Q: What does r2SCAN give for an O atom (neighbours Ga at 1.81 Å (which has 4 O), Ga at 1.82 Å (4 O); 3.42 Å from the defect) at an O vacancy with one H 2.1 Å away (charge -1; as H on metal; the missing O was bonded to 1 In, 1 Ga and 1 Zn; the metals nearest to the vacant site are Zn at 1.5 Å, Ga at 1.6 Å, In at 2.4 Å, Ga at 3.1 Å and Zn at 3.3 Å) in amorphous phase of In-Ga-Zn-O with 1:3:2 cation stoichiometry (remark: not checked against measurements; a learned potential made the glass; the structure isn't a minimum in HSE06; metals trap two of the electrons, and in HSE06 such forms are almost never as stable as charge +1; without the cell's charged background, about 0.2 eV higher per unit of positive charge; with the core hole its sign may differ)?
A: The initial-state O 1s core-level shift (CLS) from the mean O binding energy in the defect-free film is -0.78 eV and the O 1s binding energy shift in the initial-state approximation, relative to the same atom without the defect is -0.35 eV.

Q: What does r2SCAN give for an O atom (bonded to 3 In and 1 Zn; 2.98 Å from the defect) at an O vacancy holding two H (charge 0; as two H on metals; the missing O was bonded to 3 In; nearest metals In at 1.9 Å, In at 2.3 Å, In at 2.4 Å, Zn at 3.2 Å and Zn at 3.3 Å) in amorphous ternary oxide containing indium and zinc in a mole ratio of 1 to 1 (remark: such values missed their lab check; a learned potential made the glass; includes a lasting rearrangement of the glass)?
A: The C_Q(¹⁷O) is -2.45 MHz and the EFG asymmetry parameter η is 0.53.

Task: estimate the r2SCAN result for Mo on Si's site at the C core of the basal 90° Shockley partial in SiC (P63mc) (4H polytype, Burgers vector 1/3⟨1-100⟩, line along ⟨11-20⟩, glide plane (0001), core structure: glide set, with the single-period reconstruction, one defect per 12.3 Å of line).
Answer: distance between Mo and its closest neighboring atom at the core, charge 0 1.82 Å, Loewdin partial charge of the molybdenum atom at the dislocation core, for overall defect charge 0 1.05 e, distance of the lowest-energy site from the dislocation core centre, charge state 0 1.3 Å and percentage excess in Voronoi volume, in the pristine core, at its preferred site in charge state 0 2.7 %

Q: What does r2SCAN give for an In atom (with a share of the trapped electrons; neighbours O at 2.14, 2.14, 2.14 and 2.61 Å; nearest metal In at 2.86 Å; 1.62 Å from the defect) at an O vacancy with one H 2.6 Å away (charge -1; as H on metal; the missing O was bonded to 2 In and 2 Zn; the metals nearest to the vacant site are In at 1.6 Å, In at 2.0 Å, Zn at 2.2 Å, Zn at 2.3 Å and Ga at 3.4 Å) in amorphous InGaZnO4 of low density (5.24 g/cm³) (remark: not checked against measurements; a learned potential made the glass; metals trap two of the electrons, and in HSE06 such forms are almost never as stable as charge +1; without the cell's charged background, about 0.2 eV higher per unit of positive charge; with the core hole its sign may differ)?
A: The initial-state In 1s core-level shift (CLS) from the mean In binding energy in the defect-free film is -0.25 eV and the In 1s binding energy shift in the initial-state approximation, relative to the same atom without the defect is 0.12 eV.

Q: What does r2SCAN on HSE06 geometries give for the (C_N + C_N) complex in BN (F-43m) (charge -1, spin 1/2, about C2v symmetry, nucleus: B with 4 N at 1.56 to 1.57 Å, 3.97 Å from the atom with the most spin, mean of 2 alike)?
A: The boron-11 quadrupole coupling constant (QCC) is -0.10 MHz and the ∫(ρ↑ − ρ↓) dV over the atom's Voronoi cell is 0.006 electrons.

Q: What does r2SCAN ΔSCF on r2SCAN+rVV10 geometries give for a surface Zn atom (bonded to 4 O; 1.1 Å below the adsorbate-free surface's top heavy atom) beside the adsorbed product of the step AlMe2* → AlMe* + Me* (earlier: AlMe3 monomer dissociates at its bond to Me) on ZnO(10-10) (wurtzite, clean surface) (adsorption density 0.75 nm⁻²) (remark: its lab check passed, but had no case like this; its calibration, in a metal, may not carry over; the product may have lower forms)?
A: The Zn 2p3/2 core ionization energy (relative to the vacuum level of the surface with no adsorbate, calibrated using one experimental peak) is 1026.49 eV.

Q: What does PBEsol give for the band of the Se-H stretch of weakly hydrogen-bonded SeH bonded to Si (one mode per cell) at the reacting site after the step H2Se(g) → SeH* + H* (at the two atoms of one dimer (bare Si and bare Si)) on otherwise Cl-covered Si(001)-2×1 (2.4 nm² cell) (remark: the product may have lower forms)?
A: The harmonic normal-mode frequency is 2265 cm^-1.

Task: estimate the ωB97M-V/SMD//B3LYP-D4 result for the intermediate in the aqueous cleavage of the Si-C bond of SiF3-CH2CH2SiH3 (a cluster model of SiC or SiCO) by OH⁻ (3 further explicit waters, etchant at 1 mol/L, associative path; at this point: adduct).
Answer: Wiberg index of the scissile Si–C bond to the leaving group 0.74, IAO-derived charge of the silicon center 1.91 e, partial charge on the leaving carbon from intrinsic atomic orbital analysis -0.73 e and Wiberg bond order (WBO) of the new silicon–oxygen bond 0.68

Task: estimate the transition-state theory on r2SCAN+rVV10 result for a single Sb adatom at an A step (with a square microfacet) of Cu(111) (remark: this method missed its lab check on barriers).
Answer: jump rate per path over the step edge to the lower terrace at 25 °C 7.3 s⁻¹, jump rate per path over the step edge to the lower terrace at 100 °C 1300 s⁻¹, jump rate per path over the step edge to the lower terrace at 250 °C 520000 s⁻¹ and jump rate per path over the step edge to the lower terrace at 400 °C 1.4e+07 s⁻¹

Task: estimate the PBEsol on HSE06 geometries result for the Pd_C defect in C (Fd-3m) (charge -1, spin 3/2, about Td symmetry, nucleus: Pd with 12 C at 1.87 to 2.58 Å, part of the defect and with the most spin) (remark: transition-metal guests' couplings missed their lab check; the orbital term is left out, and may be large).
Answer: b(¹⁰⁵Pd) [A∥ = a + 2b] 0.00 MHz

Q: What does r2SCAN-D4//ωB97X-D3(BJ) give for the gas-phase protolysis Si(CH3)(N(CH3)2)(NH2)2 + NH3 → Si(N(CH3)2)(NH2)3 + CH4 (remark: the same calculation in ωB97M-V missed its lab check on activation energies)?
A: The enthalpy barrier at 298 K with respect to the free reactants on the singlet potential energy surface is 167.1 kJ mol⁻¹.

Task: estimate the PBEsol on r2SCAN geometries result for Co migration by the vacancy mechanism in NiSi2 (Fm-3m) (starting from Co on Si's site and a vacancy of Si, whose lowest pair has Co moved to Ni's site) (remark: not checked against measurements; the host rearranges differently round the pair and the lone vacancy).
Answer: impurity–vacancy binding energy (positive if attractive) 0.57 eV

Task: estimate the rev-vdW-DF2 with HSE06 band edges result for interstitial Co in Si2CN4 (Aea2) (with the pure elements as reservoirs) (remark: a lower state may be missing; not checked against measurements).
Answer: defect formation energy at mid-gap 2.64 eV and lowest-formation-energy charge state at midgap 0.00 e

Q: What does PBEsol give for the band of the bend of SH bonded to Hf and Zn (the highest in wavenumber of 4 such; one mode per cell) at the reacting site after the step S-H* + HfCl4 → S-HfCl3* + HCl on zincblende ZnS(110) surface with one H2S adsorbed per surface Zn atom and 1/3 of the molecules dissociated to SH + H (1.2 nm² per periodic cell) (remark: not checked against measurements; the product may have lower forms; rough, from few k-points)?
A: The per-cell infrared absorption intensity summed over x and y in the surface plane is 23 km/mol.

Task: estimate the r2SCAN+rVV10 + harmonic transition-state theory on rescaled r2SCAN geometries and vibrations result for migration of the B interstitial in MoN (Pnma) (B on the N site with that N atom displaced, slowest direction, along [100]) (remark: not checked against measurements; most of the impurity would be trapped at vacancies, so a measured diffusivity would be lower).
Answer: log₁₀[D(100 °C)/(m² s⁻¹)] -34.9, log₁₀[D(400 °C)/(m² s⁻¹)] -22.3, log₁₀[D(800 °C)/(m² s⁻¹)] -16.5, diffusion activation energy Q (from the slope of the Arrhenius plot at 400 °C) 2.08 eV and log₁₀[D₀/(m² s⁻¹)] at 400 °C -6.8

Q: What does r2SCAN molecular dynamics give for one impact of a neutral 25 eV Ar atom on α-cristobalite SiO2 (101), 4.9 OCH3 nm⁻² (θ = 0°, aim point 0.1 Å from the topmost Si atom, impact parameters 1.24 Å to H at 1.9 Å above the top and 1.33 Å to C at 0.8 Å above the top, T = 0 K, depth positive below the host's topmost atom and negative above) (remark: the total energy wasn't well conserved; one trajectory, not a mean)?
A: The E_kin of the projectile at 42.2 fs is 9.50 eV, the E_kin of the projectile at 72.1 fs is 7.40 eV, the E_kin of the projectile at 111.7 fs is 2.23 eV, the E_kin of the projectile at 189.6 fs is 1.96 eV and the E_kin of the projectile at 250 fs is 1.94 eV.